## Ga7AlAs8 (F-43m), Ni on Ga's site, an ordered alloy, on the 4a site with 4 As neighbours at a mean 2.46 Å, in the growth that favours it most, with chemical potentials relative to the elements of -0.36 eV for Ni and -0.67 eV for Ga
r²SCAN with HSE06 band edges results
remark: the defect may not keep this charge in a larger cell; not checked against measurements
formation energy (charge -3, Fermi level at VBM): 5.12 eV